Calculated properties

At the PBEsol level, rhombohedral GaAl$_2$B$_2$As$_5$ (R3m) (remark: doubtful: the gap is so narrow that the bands may be inverted) shows a CBM effective mass of 0.23 mₑ.
At the optB88-vdW level, NaBaSF (P4/nmm) shows a CBM effective mass of 0.38 mₑ.
At the PBEsol level, monoclinic ordered Zn$_{1.5}$Cd$_{0.5}$OS (C2) shows a CBM effective mass of 0.12 mₑ.
According to TM, cubic YPdP (F$\bar{4}$3m) has a CBM effective mass of 0.42 mₑ.